Compound & Space group & Functional & Result \\
\hline
Tl$_{3}$PaSb$_{3}$S$_{8}$ & R$\bar{3}$m & r2SCAN+rVV10 & N_6s(E$_{F}$) of Tl in states/(eV·Tl atom) 0.001; N_6p(E$_{F}$) of Tl in states/(eV·Tl atom) 0.014; N_6d(E$_{F}$) of Pa in states/(eV·Pa atom) 0.001; N_5f(E$_{F}$) of Pa in states/(eV·Pa atom) 0.99; N_5s(E$_{F}$) of Sb in states/(eV·Sb atom) 0.00; N_5p(E$_{F}$) of Sb in states/(eV·Sb atom) 0.010 \\
CaZn$_{4}$Al$_{2}$ & I4/mmm & r²SCAN & average Bader volume of Ca 13.5 Å^3; average Bader volume of Zn 19.1 Å^3; average Bader volume of Al 14.6 Å^3 \\
Ca5Zn2In & I4/mcm & r²SCAN & ω$_{p}$ 3.08 eV; root-mean-square Fermi velocity 4.06 ×10⁵ m/s; bulk resistivity × electron mean free path 22.3 ×10⁻¹⁶ Ω m²; minimum plasma frequency 2.54 eV; largest principal value of ω$_{p}$ 3.32 eV; resistivity–mean free path product along the best axis 19.2 ×10⁻¹⁶ Ω m² \\
Ta3NbC4 & Cmmm & r²SCAN & ε″ (interband, 3 eV) 6.4; ε″ (interband, 5 eV) 14 \\
Li$_{2}$YAtO$_{6}$ & R$\bar{3}$ & r²SCAN & valence-band separation E$_{v1}$ − E$_{v2}$ 0.00 eV \\
NbNiZn & P63/mmc & r²SCAN & maximum ρλ over the transport axes 25.4 ×10⁻¹⁶ Ω m² \\
RhPd5Pt6 & Immm & r²SCAN & atomic volume 15.0 Å3/atom \\
TlNiSbCl$_{6}$ & P312 & r2SCAN+U+rVV10 & E$_{f}$ -1.00 eV/atom \\
Ni(VO)$_{2}$(PO$_{4}$)$_{2}$ & P2$_{1}$/c & r2SCAN+U & number of 3d electrons per nickel atom in filled states 8.2; occupied Ni 3d band center relative to the valence band maximum -3.53 eV; number of 3d electrons per vanadium atom in filled states 2.9; occupied V 3d band center relative to the valence band maximum -3.51 eV; number of 3p electrons per phosphorus atom in filled states 1.0; occupied P 3p band center relative to the valence band maximum -6.42 eV \\
LaMgAgAl & F$\bar{4}$3m & r²SCAN & volume-normalised absorption cross-section of a small spherical particle in water over 400–700 nm 14 μm²/μm³; volume-normalised absorption cross-section of a small spherical particle in water over 700–1350 nm 5.3 μm²/μm³ \\
Zn$_{2}$Ta$_{2}$O$_{7}$ & C2/c & r²SCAN & valence-band separation E$_{v1}$ − E$_{v2}$ 0.00 eV \\
Tb(CH3ON)2(HCO2)3 & C2 & r²SCAN & number of 2p electrons per nitrogen atom in filled states 4.1; occupied N 2p band center relative to the valence band maximum -5.15 eV; number of 1s electrons per hydrogen atom in filled states 0.7; occupied H 1s band center relative to the valence band maximum -5.95 eV; number of 5d electrons per terbium atom in filled states 1.2; occupied Tb 5d band center relative to the valence band maximum -3.87 eV \\
YMg$_{7}$Zn$_{5}$ & Imm2 & r²SCAN & volume-normalised absorption cross-section of a small spherical particle in water over 400–700 nm 8.9 μm²/μm³; volume-normalised absorption cross-section of a small spherical particle in water over 700–1350 nm 2.8 μm²/μm³ \\
(NH$_{4}$)$_{2}$VOF$_{4}$ & Pna2$_{1}$ & r2SCAN+U+rVV10 & theoretical E$_{g}$^dir 2.27 eV \\
Fe$_{2}$CoSn & F$\bar{4}$3m & r²SCAN & average Bader charge of Fe 0.09 e; average Bader charge of Co -0.31 e; average Bader charge of Sn 0.12 e \\
Ba$_{3}$GaBi & C2/m & r2SCAN+rVV10 & d$_{NN}$(Ga–Ga) 2.87 angstrom; distance between the nearest barium and gallium atoms 3.27 angstrom; distance between the nearest barium and bismuth atoms 3.53 angstrom; d$_{NN}$(Ba–Ba) 3.57 angstrom \\
Fe$_{2}$Co$_{3}$Si & Cmmm & r²SCAN & magnetic moment 1.79 μB per atom \\
AgCuHgF6 & P42nm & r²SCAN & modulus of the Ag atomic spin moment with SO coupling 0.27 μB; modulus of the Cu atomic spin moment with SO coupling 1.05 μB; net spin magnetic moment including spin–orbit interaction 1.99 μB per formula unit \\
RbGdTe$_{2}$ & R$\bar{3}$m & r2SCAN+rVV10 & Gd quadrupolar coupling constant C$_{Q}$ (absolute value) 26.5 MHz; highest Gd NQR frequency 13.3 MHz; V$_{zz}$(Te) -0.31 ×10²¹ V/m²; η of the EFG at Te 0.09 \\
HgAsP & R3m & r2SCAN+rVV10 & m$_{n}$* parallel to the (001) plane 0.22 m0; electron mass parallel to the c-axis 0.26 m0 \\
FeGa2SeS3 & P1 & r²SCAN & B/G ratio 1.75; longitudinal sound velocity 4.52 km s⁻¹; transverse speed of sound 2.58 km s⁻¹; mean sound velocity v$_{m}$ 2.86 km s⁻¹; Debye temperature 304 K; glass limit of κ$_{lat}$ 0.69 W/(m K) \\
Rb$_{2}$AgAuCl$_{6}$ & I4/mmm & r2SCAN+rVV10 & distance between the nearest gold and chlorine atoms 2.34 angstrom; distance between the nearest silver and chlorine atoms 2.41 angstrom; distance between the nearest rubidium and chlorine atoms 3.57 angstrom \\
Y5Cu2Te & I4/mcm & r²SCAN & number of 4d electrons per yttrium atom in filled states 2.2; yttrium 4d band centre (filled states only, Fermi level at zero) -1.64 eV; number of 3d electrons per copper atom in filled states 9.6; copper 3d band centre (filled states only, Fermi level at zero) -3.24 eV; number of 5s electrons per tellurium atom in filled states 1.6; tellurium 5s band centre (filled states only, Fermi level at zero) -12.66 eV \\
Ru$_{3}$P$_{2}$ & P$\bar{3}$m1 & r²SCAN & V$_{zz}$(P) 3.05 ×10²¹ V/m²; η of the EFG at P 0.00 \\